DFT results

| Crystal | System | Method | Remark | Shortest bond from adsorbate Si to surface C [Å] |
|---|---|---|---|---|
| DMAS precursor on a clean TiC(100) surface | coverage 0.82 per nm², intact | vdW-DF2 | at best metastable, as a reacted form is lower in r2SCAN+rVV10 | 1.88 |